When EuP6N12H4 in Fmm2 is calculated with r²SCAN, the energy above the ground-state hull is 0.0 meV per atom, the cohesive energy (E_coh) is 4.56 eV per atom and the crystal density is 3.45 g/cm³.
When NiAu5Zn4 in P4/mmm is calculated with r²SCAN, the real relative permittivity (n² − k²) at 633 nm is -18 and the imaginary part of the dielectric constant at a wavelength of 633 nm is 13.